First-principles data

When a neutral Ti vacancy (V_{Ti}) (10-fold site) in Ti2PdCu2 (No. 129) (40-site supercell, all Δμ = 0 relative to the elemental phases) is calculated with r2SCAN+D3(BJ) (remark: doubtful), the E_form is 2.81 eV.
We ran SevenNet-l3i5 (machine-learned potential) on a neutral Ti vacancy (V_{Ti}) in Ba3Ti2InO9 (No. 164) (30-site supercell, all Δμ = 0 relative to the elemental phases) and found that its E_form is 14.18 eV.
We ran r2SCAN+D3(BJ) on a neutral K antisite on the Ac site (K_{Ac}) in KAcCl4 (No. 123) (24-site supercell, all Δμ = 0 relative to the elemental phases) and found that its E_form is 8.92 eV.
When a neutral Co vacancy (V_{Co}) (site 3 of 3) in Y2FeCo3Si4 (No. 115) (40-site supercell, all Δμ = 0 relative to the elemental phases) is calculated with optB86b-vdW (remark: doubtful: it includes the strain energy of another functional's geometry), the E_form is 1.88 eV.
We ran TM on a neutral Zn vacancy (V_{Zn}) (site 5 of 5) in Y2NiZn7 (No. 115) (30-site supercell, all Δμ = 0 relative to the elemental phases) (remark: doubtful: it includes the strain energy of another functional's geometry) and found that its E_form is 1.01 eV.
We ran PET-OMat-S (machine-learned potential) on a neutral Ni-on-Al antisite (14-fold site) in Ru2NiAl2 (I4mm) (25-atom cell, from the pure elements) and found that its E_form is 1.44 eV.
We ran HSE on a neutral Sc antisite on the Pd site (Sc_{Pd}) (13-fold site) in ScPd6Sn2 (No. 189) (27-site supercell, all Δμ = 0 relative to the elemental phases) (remark: doubtful: it includes the strain energy of another functional's geometry) and found that its E_form is -0.08 eV.
We ran DFT-LDA on a neutral Co vacancy (V_{Co}) in ZrCoZn4 (No. 51) (24-site supercell, all Δμ = 0 relative to the elemental phases) (remark: doubtful: it includes the strain energy of another functional's geometry) and found that its E_form is 0.52 eV.